CrFeB₄ [Pmmn, #59] was studied in r2SCAN, where its rigidity modulus equals 226 GPa and its Young's modulus equals 531 GPa.
Within r2SCAN, the (103) surface of Be2Si2C3 [I-4m2] (remark: may be polar) is found to have a surface energy γ of 2.80 J/m^2.
Within r2SCAN+rVV10, HfTe [P-6m2] is found to have a ΔHf of -0.81 eV atom⁻¹.
Within r2SCAN, ZrTiIr4Zn2 [P4/mmm] is found to have a cell volume per atom of 14.8 Å^3/atom.